Crystal & Space group & System & Method & Remark & ω$_{max}$(Γ) [cm⁻¹] \\
\hline
Hg2SSe & P3m1 & -2% biaxial strain in the (0001) plane & DFT-PBE & without LO-TO splitting & 233 \\